Calculated properties

Formula	Case	Functional	Remark	Adsorption energy for molecular (undissociated) adsorption, negative if favorable [eV]
clean (110) facet of Mo	bis(ethylbenzene)molybdenum adsorbed on a full inhibitor layer of aniline (bound by aniline → C6H6N* + ½ H2; 2.6 per nm²), less one molecule per cell,, lateral cell area: 1.54 nm²	optB88-vdW//r²SCAN+rVV10	not checked against measurements; a structure isn't fully relaxed	-1.26
amorphous Ta2O5 with 4.7 OH per nm²	MoO2Cl2 adsorbed on a full inhibitor layer of aniline (bound by aniline + OH* → C6H6N* + H2O; 3.9 per nm²), less one molecule per cell,, 1.27 nm² cell	HSE06-D3(BJ)//r²SCAN+rVV10	not checked against measurements; one patch of a glass that a learned potential made; the slab has a lower form	-0.76
amorphous Al2O3 with 7.2 OH per nm²	MoCl5 adsorbed on a full inhibitor layer of hexafluoroacetylacetone (enol) (bound by Hhfac + OH* → C5HO2F6* + H2O; 2.7 per nm²), 1.11 nm² cell	optB88-vdW//r²SCAN+rVV10	not checked against measurements; one patch of a glass that a learned potential made; the slab has a lower form	-0.65
clean (100) facet of Cu	MoOCl4 adsorbed, lateral cell area: 1.01 nm²	RPBE//r²SCAN+rVV10	not checked against measurements; a structure isn't fully relaxed	-1.17
clean (110) facet of W	(cyclopentadienyl)tris(dimethylamido)hafnium adsorbed on a full inhibitor layer of acetic acid (bound by AcOH → C2H3O2* + ½ H2; 7.4 per nm²), less one molecule per cell,, lateral cell area: 1.48 nm²	optB88-vdW//r²SCAN+rVV10	not checked against measurements	-0.67
clean (0001) facet of Ru	trimethylamine adsorbed, lateral cell area: 1.01 nm²	optB88-vdW//r²SCAN+rVV10	not checked against measurements	-1.32
non-crystalline TiO₂ with 4.1 surface OH groups per square nanometer	H2O adsorbed on a full inhibitor layer of acetylacetone (enol) (bound by Hacac + OH* → C5H7O2* + H2O; 2.0 per nm²), lateral cell area: 1.46 nm²	HSE06-D3(BJ)//r²SCAN+rVV10	r2SCAN+rVV10 missed its lab check on layers' densities and losses; one patch of a glass that a learned potential made	-0.65
methylated amorphous SiO₂ as a model for SiOCH, with 2.8 Si–CH₃ nm⁻² and 1.4 OH nm⁻²	tricarbonyl(trimethylenemethane)ruthenium adsorbed on a full inhibitor layer of bis(dimethylamino)dimethylsilane (bound by SiMe2(NMe2)2 + H* → SiC4H12N* + C2H7N; 0.7 per nm²), lateral cell area: 1.45 nm²	r²SCAN+rVV10	not checked against measurements; one patch of a glass that a learned potential made; the slab may have a lower form	-0.59
bare C54-phase TiSi₂(001)	MoO2Cl2 adsorbed on a full inhibitor layer of butanethiol (bound by BuSH → C4H9S* + H*; 5.1 per nm²), lateral cell area: 1.57 nm²	r²SCAN+rVV10	not checked against measurements; the slab has a lower form	-0.68
amorphous Si3N4 with 4.3 NH2 and 4.3 NH per nm²	MoCl5 adsorbed on a full inhibitor layer of hexafluoroacetylacetone (enol) (bound by Hhfac + NH2* → C5HO2F6* + NH3; 1.7 per nm²), less one molecule per cell,, 1.16 nm² cell	rev-vdW-DF2//r²SCAN+rVV10	not checked against measurements; one patch of a glass that a learned potential made; the slab has a lower form	-1.09
pristine TiN(100)	tricarbonyl(1,3-cyclohexadiene)ruthenium adsorbed on a full inhibitor layer of butanal (bound by butanal → C4H7O* + ½ H2; 5.6 per nm²), lateral cell area: 1.78 nm²	rev-vdW-DF2//r²SCAN+rVV10	not checked against measurements; its electronic state is in doubt	-0.55
Cl-terminated Si(100)-(2×1), one Cl per surface dimer atom	SiCl4 adsorbed, lateral cell area: 1.18 nm²	HSE06-D3(BJ)//r²SCAN+rVV10	not checked against measurements	-0.36
(2×1)-reconstructed Si₀.₅Ge₀.₅(100) with each dimer atom capped by one H	SiH2Cl2 adsorbed, lateral cell area: 1.22 nm²	rev-vdW-DF2//r²SCAN+rVV10	not checked against measurements; one random arrangement of the alloy	-0.29
amorphous HfO2 with 6.7 OH per nm²	H2O adsorbed on a full inhibitor layer of hexanethiol (bound by HexSH + OH* → C6H13S* + H2O; 4.2 per nm²), 1.19 nm² cell	optB88-vdW//r²SCAN+rVV10	r2SCAN+rVV10 missed its lab check on layers' densities and losses; one patch of a glass that a learned potential made	-0.67
amorphous WO3 with 4.1 OH per nm² (a model of tungsten's native oxide)	MoCl5 adsorbed on a full inhibitor layer of (dimethylamino)trimethylsilane (bound by SiMe3(NMe2) + H* → SiC3H9* + C2H7N; 2.7 per nm²), 1.46 nm² cell	r²SCAN+rVV10	not checked against measurements; one patch of a glass that a learned potential made	-0.48